First-principles data

crystal, system, theory, remark, result
"m-HfO₂ (100) slab in vacuum (P21/c, 6 cation layers)", with 4 H2O taken up on each face per 27 Å² cell, HSE06 on r²SCAN+rVV10 geometries, not checked against measurements; some molecules are loosely bound and turn easily; sensitive to the arrangement of H, "absolute difference in E_vac between the top and bottom surfaces 0.01 eV; IE shift vs. bare film (from bulk Ev, avg. of both faces) -0.14 eV"
amorphous InGaZnO4 of low density (5.24 g/cm³), "Zn atom (bonded to 4 O; 3.64 Å from the defect) at interstitial H (charge +1; as a hydroxyl; nearest metals In at 2.6 Å, In at 2.7 Å, In at 2.7 Å, Zn at 2.7 Å and Zn at 3.6 Å)", HSE06 on r²SCAN geometries, "such values missed their lab check; a learned potential made the glass; the sign means little, as η is near 1", ⁶⁷Zn quadrupole coupling C_Q (eQV_zz/h) 24.7 MHz